First-principles data

Within r²SCAN on r²SCAN+rVV10 geometries, a surface Hf atom (bonded to 7 O, and to F of the adsorbate; 2.4 Å below the adsorbate-free surface's top heavy atom) beside intact adsorbed MoF6 on HfO2(-111) (monoclinic, hydroxylated, 2.3 terminal OH + 2.3 bridging OH + 2.3 H2O per nm²) (coverage 0.76 per nm²) (remark: a bond of the surface opens) is found to have an atoms-in-molecules (AIM) charge on Hf in the ground state of 2.66 e and a net Bader charge of the core-ionized hafnium atom, core-hole charge included of 2.82 e.